Simulation summary

TiP-type ZrAs (P63/mmc, No. 194) by r2SCAN => elastic constant (C11) 187 GPa, elastic constant (C12) 86.5 GPa, elastic constant (C13) 94.7 GPa, elastic constant (C33) 217 GPa, elastic constant (C44) 114 GPa
MgZnS2 (Pmc21) by r2SCAN => elastic constant (C44) 24.2 GPa, elastic constant (C55) 21.8 GPa, elastic constant (C66) 23.4 GPa
ScPd6Zn5 (Cmmm, No. 65) by r2SCAN => elastic constant (C44) 77.0 GPa, elastic constant (C55) 69.0 GPa, elastic constant (C66) 77.6 GPa
CaNiAl2 (Cmcm, No. 63) by r2SCAN => elastic constant (C11) 151 GPa, elastic constant (C12) 31.8 GPa, elastic constant (C13) 53.6 GPa, elastic constant (C22) 79.7 GPa, elastic constant (C23) 33.0 GPa, elastic constant (C33) 138 GPa